Calculated properties

At the MACE-MPA-0 (machine-learned potential) level, Al<sub>4</sub>NPAs<sub>2</sub> (R3m) shows an elastic stiffness c44 of 30.92 GPa.

At the rev-vdW-DF2 level, PbSnI<sub>4</sub> (P2/m) shows an electron effective mass m* of 0.31 m_0.

According to DFT-PBE, ordered Al<sub>1.5</sub>Ga<sub>0.5</sub>O<sub>3</sub> (R3) has a formation energy per atom of -2.71 eV atom⁻¹.

According to SevenNet-0 (machine-learned potential), VTaC2 (R-3m) has a mean atomic volume of 10.2 Å³ per atom.

At the MACE-MPA-0 (machine-learned potential) level, Cu<sub>2</sub>SiO<sub>4</sub> (I4<sub>1</sub>/amd) (remark: doubtful: it relaxed to a cell whose proportions differ from the given one's by over 8%; without LO-TO splitting) shows an ω<sub>max</sub>(Γ) of 798 cm⁻¹.

At the DFT-PBE level, W<sub>3</sub>TaS<sub>8</sub> (Cm) (remark: doubtful) shows a density of states N(E) averaged over approximately E<sub>F</sub> ± 0.4 eV of 0.228 states/eV per atom.

According to DFT-PBE, a two-dimensional (2D) nanosheet of zirconium disulphide (ZrS<sub>2</sub>) (uniaxial strain of +1.5% parallel to the shortest primitive vector, no Poisson relaxation) has a lowest ω<sub>opt</sub>(Γ) (< 0 if imaginary) of 139.9 cm⁻¹.

According to DFT (LDA), SnZrSSe<sub>3</sub> (P3m1) has a mean atomic volume of 23.8 Å³ per atom.

At the optB88-vdW level, ZrHf<sub>2</sub>Si<sub>3</sub>N<sub>8</sub> (P1) ((010) biaxial strain, ε = +2%) shows an electron effective mass m* of 1.07 m_0.

At the DFT-PBE level, NiAs-type titanium monoarsenide shows a mean atomic volume of 17.8 Å³ per atom.

At the DFT-PBEsol level, SnPF (P-6m2) shows a density of 5.845 g cm⁻³, an average nearest-neighbor distance of 2.576 angstrom, a unit cell dimension a of 4.191 angstrom, a unit-cell parameter c of 3.150 angstrom and an average nearest-neighbor distance at the 14-coordinate P site of 2.925 angstrom.

At the PET-OMat-S (machine-learned potential) level, KGaSe2 (I-42d) shows a lowest ω<sub>opt</sub>(Γ) (< 0 if imaginary) of 42.75 cm⁻¹.